lithium silver gallium oxide LiAg2Ga3O6 (C2/m) | SevenNet-l3i5 (machine-learned potential) | volume: 12.2 Å³/atom
Ni2AuSn2 (P3m1), at 3 GPa | DFT-HSE06 | lowest optical phonon at the zone centre (negative if imaginary): 73.21 cm⁻¹
Mo4GeSn3 (P-6m2) | HLE17 | calculated band gap: 0.00 eV
Mo-Ni-Cu compound MoNiCu2 (P4mm) | DFT-HSE06 (remark: without LO-TO splitting) | highest zone-center phonon: 265 cm-1
AgSnSeF (P4/nmm) | DFT-r2SCAN | formation energy: -0.99 eV/atom
Hf-Ni-Pt compound HfNi4Pt (F-43m) | DFT-r2SCAN | density of states within about 0.2 eV of the Fermi level: 0.906 states/eV per atom
Cd3Sn2Se2Te3 (R3m) | MS0 | density of states within about 0.2 eV of the Fermi level: 0.172 states/eV per atom
MgBeZn4S6 (P3m1) | MS0 | formation energy: -0.98 eV/atom